Calculated properties

Formula; Space group; System; Method; Remark; Result
CdHgSTe; P3m1; +1% biaxial strain in the (11-20) plane; LDA; -; lowest optical phonon at the zone centre (negative if imaginary) 24.77 cm⁻¹
Fe2PdAlC; P4/mmm; -; PBEsol; -; lowest optical phonon at the zone centre (negative if imaginary) 76.29 cm⁻¹
MgPb3Sn2Te6; P3m1; -; vdW-DF2; -; lowest optical phonon at the zone centre (negative if imaginary) -40.63 cm⁻¹
Pb2CdHgSe4; I-42m; -; PBEsol; -; lowest optical phonon at the zone centre (negative if imaginary) 19.63 cm⁻¹
YHf3N4; P63/mmc; -; PET-OMAD-S (machine-learned potential); -; lowest optical phonon at the zone centre (negative if imaginary) 50.13 cm⁻¹
Hf5Al4; P63/mcm; -; PBEsol; -; lowest optical phonon at the zone centre (negative if imaginary) 43.19 cm⁻¹
In2Ge; Fm-3m; -; PET-MAD-S 1.6 (machine-learned potential); -; lowest optical phonon at the zone centre (negative if imaginary) 98.40 cm⁻¹
Cs2SiH6; Fm-3m; -; GAM; -; "lowest optical phonon at the zone centre (negative if imaginary) 62.82 cm⁻¹; mean electronic relative permittivity 2.937; long-wavelength refractive index (mean over directions) 1.714; birefringence (extraordinary less ordinary index) 0.000"
SnAu2InBi; P3m1; -; MACE-MPA-0 (machine-learned potential); -; lowest optical phonon at the zone centre (negative if imaginary) 10.19 cm⁻¹
NbMn8Ni3; P3m1; -; SevenNet-l3i5 (machine-learned potential); -; lowest optical phonon at the zone centre (negative if imaginary) 69.60 cm⁻¹
FePt5; C2/m; -; EAM (force field); -; lowest optical phonon at the zone centre (negative if imaginary) 73.63 cm⁻¹
Ru7Ga3; C2/m; -; PBEsol; -; lowest optical phonon at the zone centre (negative if imaginary) -46.64 cm⁻¹
HfZrPt12In2; I4/mmm; -; MACE-MPA-0 (machine-learned potential); -; lowest optical phonon at the zone centre (negative if imaginary) 67.14 cm⁻¹
LiScPdNi; F-43m; -; PET-OMat-S (machine-learned potential); -; lowest optical phonon at the zone centre (negative if imaginary) 123.7 cm⁻¹
LiTaTe2; P63/mmc; -; PET-MAD-S 1.6 (machine-learned potential); -; lowest optical phonon at the zone centre (negative if imaginary) 31.46 cm⁻¹
trigonal selenium; -; -; rev-vdW-DF2; doubtful: it relaxed to a cell whose proportions differ from the given one's by over 8%; lowest optical phonon at the zone centre (negative if imaginary) 121.8 cm⁻¹
W6CoMn2Ni3; P4mm; -; PET-OMat-S (machine-learned potential); -; lowest optical phonon at the zone centre (negative if imaginary) 38.70 cm⁻¹
In5GaSe8; I-4; -; MACE-MPA-0 (machine-learned potential); -; lowest optical phonon at the zone centre (negative if imaginary) 28.87 cm⁻¹
C26H17F2NO4; P-1; -; rVV10; -; lowest optical phonon at the zone centre (negative if imaginary) 33.22 cm⁻¹
Nb2WAl12; Cm; -; PET-OMat-S (machine-learned potential); -; lowest optical phonon at the zone centre (negative if imaginary) 62.88 cm⁻¹
Au7Cu; Cmmm; -; PET-MAD-S 1.6 (machine-learned potential); doubtful: it relaxed to a cell whose proportions differ from the given one's by over 8%; lowest optical phonon at the zone centre (negative if imaginary) 38.40 cm⁻¹
Ag2SiSe3; Cmc21; -; SevenNet-0 (machine-learned potential); -; lowest optical phonon at the zone centre (negative if imaginary) 21.43 cm⁻¹
Sr2Zn3Al5; P-4m2; -; PET-OMAD-S (machine-learned potential); -; lowest optical phonon at the zone centre (negative if imaginary) 70.15 cm⁻¹
NiSnBi; R-3m; -; rVV10; -; lowest optical phonon at the zone centre (negative if imaginary) 41.99 cm⁻¹
CaGaAsO; P63mc; -; PBEsol; -; "lowest optical phonon at the zone centre (negative if imaginary) 54.87 cm⁻¹; mean electronic relative permittivity 7.958; long-wavelength refractive index (mean over directions) 2.821"
AlGa; Cmcm; -; r2SCAN; -; lowest optical phonon at the zone centre (negative if imaginary) -44.16 cm⁻¹
Y3Co2Sn4; P-6; -; PET-OMat-S (machine-learned potential); -; lowest optical phonon at the zone centre (negative if imaginary) 86.97 cm⁻¹
W2Cr3N5; P-6m2; -; PET-OMat-S (machine-learned potential); -; lowest optical phonon at the zone centre (negative if imaginary) 46.21 cm⁻¹
Y5Sn3N8; R-3m; -; PBEsol; -; lowest optical phonon at the zone centre (negative if imaginary) -53.76 cm⁻¹
Mg4IrNiIn2; P-6m2; -; PBEsol; -; lowest optical phonon at the zone centre (negative if imaginary) 65.49 cm⁻¹
Co6Ni2SiGe3; P3m1; -; PET-OMat-S (machine-learned potential); -; lowest optical phonon at the zone centre (negative if imaginary) 62.38 cm⁻¹
VMo2Se6; P-31m; -; rVV10; -; lowest optical phonon at the zone centre (negative if imaginary) -103.8 cm⁻¹